First-principles data

Calculations on an O atom (bonded to 4 In; 3.12 Å from the defect) at an O vacancy holding two H (charge 0; as two H on metals; the missing O was bonded to 2 In and 2 Ga; nearest metals In at 1.9 Å, Ga at 2.1 Å, In at 2.1 Å, Ga at 2.9 Å and Ga at 3.4 Å) in amorphous In-Ga oxide (In:Ga = 2:1) with LAK on r2SCAN geometries (remark: such values missed their lab check; a learned potential made the glass; includes a lasting rearrangement of the glass) yield a C_Q (e²qQ/h) of ¹⁷O of 1.45 MHz.

With HSE06 hybrid DFT, we obtain for a single Si vacancy in the near-interface region of Al2O3 on (001)-oriented Si (3.0 Å into the Si from interface 2, the lower (001) face of Si against Al2O3, at a site bonded to 4 Si, Fermi level at the VBM of Si, against Si) (remark: one site in one model; includes a wider rearrangement of the stack; not checked against measurements) an E_form(q = -2) of 5.79 eV.